Computed values

PtNi2Cu5 in I4/mmm by DFT-PBEsol -> lowest optical phonon at the zone centre (negative if imaginary) 109.2 cm⁻¹
HfCu<sub>4</sub>Zn<sub>4</sub> in I4/mmm, tetragonal by PET-MAD-S 1.6 (machine-learned potential) (remark: doubtful: it relaxed to a cell whose proportions differ from the given one's by over 8%) -> lowest optical phonon at the zone centre (negative if imaginary) 88.05 cm⁻¹
ordered MgS<sub>0.2</sub>Te<sub>0.8</sub> in I-4m2, tetragonal by PET-MAD-S 1.6+D3(BJ) (machine-learned potential) -> lowest optical phonon at the zone centre (negative if imaginary) 39.45 cm⁻¹
Sn<sub>4</sub>S<sub>5</sub> in I4/m, tetragonal by PET-OMAD-S (machine-learned potential) -> lowest optical phonon at the zone centre (negative if imaginary) 67.98 cm⁻¹
ordered Hg<sub>0.6</sub>Zn<sub>0.4</sub>Se<sub>0.2</sub>Te<sub>0.8</sub> in Imm2, orthorhombic by DFT-PBEsol -> lowest optical phonon at the zone centre (negative if imaginary) 18.85 cm⁻¹
Ta<sub>5</sub>RhPt<sub>4</sub> in P4/mmm, tetragonal by DFT-PBEsol -> lowest optical phonon at the zone centre (negative if imaginary) 45.85 cm⁻¹
PtZnIn in F-43m, cubic by DFT-PBEsol -> lowest optical phonon at the zone centre (negative if imaginary) 137.0 cm⁻¹
Pt<sub>3</sub>AgCu<sub>8</sub> in C2/m, monoclinic by DFT-PBEsol -> lowest optical phonon at the zone centre (negative if imaginary) 52.89 cm⁻¹
Mg<sub>3</sub>Au<sub>2</sub>Ag<sub>2</sub> in R-3m, rhombohedral by MACE-MPA-0 (machine-learned potential) -> lowest optical phonon at the zone centre (negative if imaginary) 49.05 cm⁻¹
Nb<sub>7</sub>Ir<sub>6</sub> in R-3m, rhombohedral by DFT-PBEsol -> lowest optical phonon at the zone centre (negative if imaginary) 12.82 cm⁻¹
Ti<sub>2</sub>PtNiAl<sub>2</sub> in P-6m2, hexagonal by MACE-MPA-0 (machine-learned potential) -> lowest optical phonon at the zone centre (negative if imaginary) 70.04 cm⁻¹
ScAuAgGa in F-43m, cubic by PET-OMAD-S (machine-learned potential) -> lowest optical phonon at the zone centre (negative if imaginary) 85.00 cm⁻¹
AgCd<sub>2</sub>GaS<sub>4</sub> in I-42m, tetragonal by DFT-PBEsol -> lowest optical phonon at the zone centre (negative if imaginary) 42.65 cm⁻¹
SrScAgSSe<sub>2</sub> in Cmcm, orthorhombic by DFT-PBEsol -> lowest optical phonon at the zone centre (negative if imaginary) 41.06 cm⁻¹
SrAu<sub>2</sub>In in P6<sub>3</sub>/mmc, hexagonal by MACE-MPA-0 (machine-learned potential) -> lowest optical phonon at the zone centre (negative if imaginary) 39.40 cm⁻¹
PdNiSb in F-43m, cubic by MACE-MPA-0 (machine-learned potential) -> lowest optical phonon at the zone centre (negative if imaginary) 112.0 cm⁻¹
ordered Sn<sub>0.4</sub>Ge<sub>0.6</sub>Se<sub>0.2</sub>Te<sub>0.8</sub> in R3m, rhombohedral by PET-OMAD-S (machine-learned potential) -> lowest optical phonon at the zone centre (negative if imaginary) 39.01 cm⁻¹
KMg<sub>2</sub>Cd<sub>2</sub>As<sub>3</sub> in R-3m, rhombohedral by DFT-PBEsol -> lowest optical phonon at the zone centre (negative if imaginary) 43.59 cm⁻¹
Nb<sub>3</sub>W<sub>2</sub>Mo<sub>2</sub> in R-3m, rhombohedral by DFT-PBEsol -> lowest optical phonon at the zone centre (negative if imaginary) 138.3 cm⁻¹
WMo2S3Te3 in Cm by rVV10 -> lowest optical phonon at the zone centre (negative if imaginary) 81.26 cm⁻¹
ordered WSe<sub>0.5</sub>Te<sub>1.5</sub> in Pm, monoclinic by rVV10 -> lowest optical phonon at the zone centre (negative if imaginary) 91.28 cm⁻¹
Mn<sub>2</sub>Fe<sub>2</sub>Co in R-3m, rhombohedral by MEAM (force field) -> lowest optical phonon at the zone centre (negative if imaginary) 62.06 cm⁻¹
SrGeSe<sub>3</sub> in C2/m, monoclinic by PET-MAD-S 1.6 (machine-learned potential) -> lowest optical phonon at the zone centre (negative if imaginary) 46.23 cm⁻¹
HfNiGe2 in P4/nmm by DFT-PBEsol -> lowest optical phonon at the zone centre (negative if imaginary) 88.39 cm⁻¹
Cs3ReO4 in I-42m by DFT-PBEsol -> lowest optical phonon at the zone centre (negative if imaginary) 46.29 cm⁻¹, mean electronic relative permittivity 3.608, long-wavelength refractive index (mean over directions) 1.900
Cu7Zn2Ga2 in Imm2 by DFT-PBEsol -> lowest optical phonon at the zone centre (negative if imaginary) -34.93 cm⁻¹
Sr2PdAg in P21/m by DFT-PBEsol -> lowest optical phonon at the zone centre (negative if imaginary) 53.43 cm⁻¹
BaAuBiSe<sub>3</sub> in P2<sub>1</sub>/m, monoclinic by DFT-PBEsol -> lowest optical phonon at the zone centre (negative if imaginary) -34.99 cm⁻¹
V2NAs in P63/mmc by PET-OMat-S (machine-learned potential) -> lowest optical phonon at the zone centre (negative if imaginary) 117.7 cm⁻¹
CoAu3Al6 in P3m1 by MACE-MPA-0 (machine-learned potential) -> lowest optical phonon at the zone centre (negative if imaginary) 51.50 cm⁻¹
Zr<sub>4</sub>AuAg in P4/mmm, tetragonal by PET-OMAD-S (machine-learned potential) -> lowest optical phonon at the zone centre (negative if imaginary) 58.53 cm⁻¹
RhPtGe<sub>2</sub> in Pmn2<sub>1</sub>, orthorhombic by DFT-PBEsol -> lowest optical phonon at the zone centre (negative if imaginary) 71.73 cm⁻¹